BaCoZnAl (R3m) | PBEsol | mean atomic volume 22 A^3/atom
Zr2MnIr2CuAl2 (P-4m2), P-4m2 order with 33% unlike pairs | PET-OMat-S (machine-learned potential) | mean atomic volume 15 A^3/atom